- adsorbate-free wurtzite-structure ZnO(10-10), ordered monolayer of the phosphonic acid C11H25O3P (R-PO(OH)2 → RPO3H* + H*, R = undecyl, H* on a surface anion), 2.39 molecules per nm², 2 per cell: rev-vdW-DF2 (remark: this kind of calculation missed its lab check; protons moved, so the layer isn't quite the equation's product) monolayer thickness (top atom of the uncoated surface to top atom of the molecules, excluding H) 9.5 angstrom
- bare Au(111), ordered monolayer of the thiol C11H22S (R-SH → RS* + ½ H2, R = undec-10-enyl), 5.49 molecules per nm², 2 per cell: rev-vdW-DF2 (remark: this kind of calculation missed its lab check; without the metal adatoms that real thiolates bind; without the herringbone reconstruction) monolayer thickness (top atom of the uncoated surface to top atom of the molecules, excluding H) 14.5 angstrom
- bare monoclinic HfO2(001), ordered monolayer of the thiol C11H25NS (R-SH → RS* + H*, R = 11-aminoundecyl, H* on a surface anion), 2.53 molecules per nm², 2 per cell: rev-vdW-DF2 (remark: this kind of calculation missed its lab check) monolayer thickness (top atom of the uncoated surface to top atom of the molecules, excluding H) 8.9 angstrom
- Rh(111) (clean surface), ordered monolayer of the thiol C10H5F17S (R-SH → RS* + ½ H2, R = 1H,1H,2H,2H-perfluorodecyl), 2.68 molecules per nm², 1 per cell: rev-vdW-DF2 (remark: this kind of calculation missed its lab check) monolayer thickness (top atom of the uncoated surface to top atom of the molecules, excluding H) 11.3 angstrom
- bare rutile TiO2(110), ordered monolayer of the alcohol C8H18O (R-OH → RO* + H*, R = octyl, H* on a surface anion), 5.23 molecules per nm², 2 per cell: rev-vdW-DF2 (remark: this kind of calculation missed its lab check; sensitive to the slab's thickness; protons moved, so the layer isn't quite the equation's product) monolayer thickness (top atom of the uncoated surface to top atom of the molecules, excluding H) 10.6 angstrom
- Ir(111) (clean surface), ordered monolayer of the carboxylic acid C5H10O2 (R-COOH → RCOO* + ½ H2, R = butyl), 4.49 molecules per nm², 2 per cell: rev-vdW-DF2 (remark: this kind of calculation missed its lab check) monolayer thickness (top atom of the uncoated surface to top atom of the molecules, excluding H) 6.9 angstrom
- uncoated NiAl(110) substrate, ordered monolayer of the thiol C6H6S (R-SH → RS* + ½ H2, R = phenyl), 3.46 molecules per nm², 2 per cell: rev-vdW-DF2 (remark: this kind of calculation missed its lab check) monolayer thickness (top atom of the uncoated surface to top atom of the molecules, excluding H) 4.9 angstrom
- Ni(111) (clean surface), ordered monolayer of the amine C12H27N (R-NH2 → RNH2*, R = dodecyl), 5.5 molecules per nm², 2 per cell: rev-vdW-DF2 (remark: this kind of calculation missed its lab check) monolayer thickness (top atom of the uncoated surface to top atom of the molecules, excluding H) 16.4 angstrom
- clean α-Al2O3(0001) surface, ordered monolayer of the carboxylic acid C7H5F9O2 (R-COOH → RCOO* + H*, R = 1H,1H,2H,2H-perfluorohexyl, H* on a surface anion), 3.41 molecules per nm², 2 per cell: rev-vdW-DF2 (remark: this kind of calculation missed its lab check) monolayer thickness (top atom of the uncoated surface to top atom of the molecules, excluding H) 9.6 angstrom
- Pd(111) (clean surface), ordered monolayer of the amine C18H39N (R-NH2 → RNH2*, R = octadecyl), 4.36 molecules per nm², 2 per cell: rev-vdW-DF2 (remark: this kind of calculation missed its lab check; r2SCAN+rVV10's magnetism here may be an artefact) monolayer thickness (top atom of the uncoated surface to top atom of the molecules, excluding H) 19.6 angstrom
- Ag(111) (clean surface), ordered monolayer of C6H6O (R-OH → RO* + ½ H2, R = phenyl), 4.63 molecules per nm², 2 per cell: rev-vdW-DF2 (remark: this kind of calculation missed its lab check) monolayer thickness (top atom of the uncoated surface to top atom of the molecules, excluding H) 5.7 angstrom
- bare Ta(110), ordered monolayer of the alcohol C12H26O (R-OH → RO* + ½ H2, R = dodecyl), 5.21 molecules per nm², 2 per cell: rev-vdW-DF2 (remark: this kind of calculation missed its lab check) monolayer thickness (top atom of the uncoated surface to top atom of the molecules, excluding H) 15.5 angstrom